Computed values

Within r²SCAN+rVV10, MgSn18S41 (magnesium tin sulfide) (space group P1, No. 1) is found to have a ρ_calc of 3.76 g/cm3, an energy relative to competing phases of 52 meV atom⁻¹ and an atomization energy per atom of 3.65 eV per atom.